{"formula": "SrCa2LaIn4", "sg": "R-3m", "xc": "r2SCAN meta-GGA", "distance between the nearest lanthanum and indium atoms [Å]": 3.36, "distance between the nearest calcium and indium atoms [Å]": 3.37, "distance between the nearest strontium and indium atoms [Å]": 3.41}